When an O atom (bonded to 1 In, 2 Ga and 1 Zn at 1.84 to 2.41 Å) in low-density non-crystalline InGaZnO4 (mass density 5.53 g/cm³) (defect-free, quenched sample 1) is calculated with LAK on r2SCAN geometries (remark: such values missed their lab check; a learned potential made the glass), the C_Q (e²qQ/h) of ¹⁷O is -3.22 MHz.